{"compound": "pristine W(100)", "system": "one impact of a neutral 25 eV He atom, incident along the normal, on a line that passes 0.81 Å from W at the top and 1.67 Å from W 1.5 Å below the top, slab at 0 K", "method": "r²SCAN molecular dynamics", "remark": "not checked against measurements; one trajectory, not a mean", "KE of reflected He [eV]": 16.85, "ratio of outgoing to incoming kinetic energy for scattered helium [%]": 67.4, "θ_out of reflected He w.r.t. the surface normal [°]": 7, "angular deflection of the scattered helium from its initial direction [°]": 173}